Computed values

At the r2SCAN level, PtNi$_2$Sc$_2$ (space group P4/mbm) shows a states at Fermi level with spin-orbit coupling of 0.63 per eV per atom and a cohesive energy with spin-orbit coupling of 5.16 eV/atom. At the r2SCAN level, MnFeIr4Ga2 (space group P4/mmm) shows a states at Fermi level with spin-orbit coupling of 0.22 per eV per atom.